| formula | space group | method | result |
|---|---|---|---|
| hexagonal Cs5AuTe2 | P6_3/mmc, No. 194 | DFT (PBE) | E_form -0.83 eV atom⁻¹ |
| Ca(SH)Br | P63mc | r2SCAN+rVV10 | magnetic moment 0.00 Bohr magnetons per atom |